1. elimination of a neutral I atom from gaseous CH$_2$ClI⁻ (a loosely bound anionic complex) to form CH$_2$Cl⁻: ωB97M-V//ωB97X-D3(BJ) (remark: not checked against measurements) fragmentation energy at 0 K 2.54 eV
2. the gas-phase dissociation SiMe2Cl2⁺ → SiMe2Cl⁺ + Cl: ωB97M-V//ωB97X-D3(BJ) (remark: not checked against measurements) fragmentation energy at 0 K 1.37 eV
3. elimination of a neutral Cl atom from gaseous SnCl$_2$(C$_2$H$_4$)⁻ (a loosely bound anionic complex) to form SnCl(C$_2$H$_4$)⁻: ωB97M-V//ωB97X-D3(BJ) (remark: not checked against measurements) fragmentation energy at 0 K 3.53 eV
4. reaction RuOF$_2$⁺(g) → RuOF⁺(g) + F(g): ωB97M-V//ωB97X-D3(BJ) (remark: not checked against measurements; a ground state's spin is unsure) fragmentation energy at 0 K 2.39 eV
5. the gas-phase dissociation IrF6⁺ → IrF5⁺ + F: ωB97M-V//ωB97X-D3(BJ) (remark: not checked against measurements; far from the other functionals) fragmentation energy at 0 K 1.60 eV
6. bond cleavage in gaseous TaHF⁻ yielding TaH⁻ and a neutral F atom: ωB97M-V//ωB97X-D3(BJ) (remark: not checked against measurements) fragmentation energy at 0 K 6.74 eV
7. the gas-phase dissociation SiCl2(SMe2)⁻ (in loosely held pieces) → SiCl(SMe2) + Cl⁻: ωB97M-V//ωB97X-D3(BJ) (remark: not checked against measurements) fragmentation energy at 0 K 1.50 eV
8. gas-phase dissociation IrMeF3⁺ → IrMeF2 + F⁺: ωB97M-V//ωB97X-D3(BJ) (remark: not checked against measurements) fragmentation energy at 0 K 10.53 eV
9. the gas-phase dissociation SiH2(SiMe3)⁺ → SiH(SiMe3) + H⁺: ωB97M-V//ωB97X-D3(BJ) (remark: not checked against measurements) fragmentation energy at 0 K 9.54 eV
10. the gas-phase dissociation FSO3H⁺ → SO2F + OH⁺, parent molecule: fluorosulfonic acid: ωB97M-V//ωB97X-D3(BJ) (remark: not checked against measurements) fragmentation energy at 0 K 4.81 eV
11. gas-phase dissociation SeH(SiMe3)⁻ (in loosely held pieces) → SeH⁻ + SiMe3: ωB97M-V//ωB97X-D3(BJ) (remark: not checked against measurements; the ion is at best metastable) fragmentation energy at 0 K 0.89 eV
12. gas-phase dissociation GaCpMe2⁺ → GaMe2⁺ + Cp: ωB97M-V//ωB97X-D3(BJ) (remark: not checked against measurements) fragmentation energy at 0 K 1.09 eV
13. the gas-phase dissociation TeHEt⁻ (in loosely held pieces) → TeH + C2H5⁻: ωB97M-V//ωB97X-D3(BJ) (remark: not checked against measurements) fragmentation energy at 0 K 2.36 eV
14. gas-phase dissociation AlMe2(NH2)⁻ → AlMe2 + NH2⁻: ωB97M-V//ωB97X-D3(BJ) (remark: not checked against measurements; more diffuse functions might bind the anion more; the ion is at best metastable) fragmentation energy at 0 K 3.69 eV
15. the gas-phase dissociation ZrCl4(PH3)⁺ → ZrCl3(PH3)⁺ + Cl: ωB97M-V//ωB97X-D3(BJ) (remark: not checked against measurements) fragmentation energy at 0 K 1.47 eV
16. gas-phase dissociation SnH3(SMe)⁻ → SnH2(SMe) + H⁻: ωB97M-V//ωB97X-D3(BJ) (remark: not checked against measurements) fragmentation energy at 0 K 2.50 eV
17. loss of F⁻ from gaseous VF$_4$⁻ to give VF$_3$: ωB97M-V//ωB97X-D3(BJ) (remark: not checked against measurements) fragmentation energy at 0 K 4.40 eV
18. the gas-phase dissociation AlH2(SiH3)⁺ → AlH(SiH3)⁺ + H: ωB97M-V//ωB97X-D3(BJ) (remark: not checked against measurements) fragmentation energy at 0 K 1.10 eV
19. gas-phase dissociation SnF4(C2H4)⁺ (in loosely held pieces) → SnF3(C2H4)⁺ + F: ωB97M-V//ωB97X-D3(BJ) (remark: not checked against measurements) fragmentation energy at 0 K 2.45 eV
20. gas-phase dissociation AlH2(vinyl)⁻ → AlH(vinyl) + H⁻: ωB97M-V//ωB97X-D3(BJ) (remark: not checked against measurements) fragmentation energy at 0 K 3.13 eV
21. gas-phase fragmentation of CH$_3$CHF⁺ to H⁺ and neutral C$_2$H$_3$F, parent molecule: 1-fluoroethyl radical: ωB97M-V//ωB97X-D3(BJ) (remark: not checked against measurements) fragmentation energy at 0 K 7.22 eV
22. gas-phase dissociation GaH3(PH3)⁻ (rearranged) → GaH2(PH3) + H⁻: ωB97M-V//ωB97X-D3(BJ) (remark: not checked against measurements) fragmentation energy at 0 K 2.74 eV
23. the gas-phase dissociation AlH2(OH)⁺ → AlH2⁺ + OH: ωB97M-V//ωB97X-D3(BJ) (remark: not checked against measurements) fragmentation energy at 0 K 2.14 eV
24. the gas-phase dissociation SiCl(OH)⁻ → SiCl + OH⁻: ωB97M-V//ωB97X-D3(BJ) (remark: not checked against measurements) fragmentation energy at 0 K 3.99 eV